First-principles data

LDA predicts that trigonal GaAlNP(11-20) (space group #156) (film thickness 3.5 Å) has an ionization potential (IP) of 5.9 eV.